First-principles data

cubic double perovskite Sr2GaSbO6, element: O, temperature: 1200, vacancies: 2 | PET-MAD corrected by r2SCAN, by classical dynamics | log10 of O's tracer diffusion coefficient (or its upper limit) at 1200 K with 2% of its sites empty, in dynamics under a potential corrected by DFT -7.09 cm²/s | log ionic conductivity of O (or its upper limit) at 1200 K with 2% of its sites empty -1.68 log₁₀ of S/cm | activation energy of O's diffusion with 2% of its sites empty, in dynamics under a potential corrected by DFT 0.60 eV